Simulation summary

compound	symmetry	case	method	result
In4Al4As5Sb3	Cm	neutral Sb vacancy (next to 1 Al and 3 In), 32-atom cell, from the pure elements	r2SCAN	energy of formation 2.30 eV
η2-AlCu	-	point defect Cd_Al (next to 5 Al and 6 Cu), 1 out of 15	r2SCAN	a 12.04 Å; unit cell dimension b 4.074 Å; cell length c 6.903 Å; average distance from the impurity site to the 11 nearest atoms 2.792 Å; ΔV_atom/V_atom 1.334 %
Mg3Nb6O11	P-3m1	-	r²SCAN0	calculated largest energy gap near the Fermi level 2.180 eV; calculated highest occupied to lowest unoccupied eigenvalue gap 2.180 eV
BaCoF6(11-20) slab	R-3m	3.6-Å-thick slab	r²SCAN+SOC	ionization potential 8.47 eV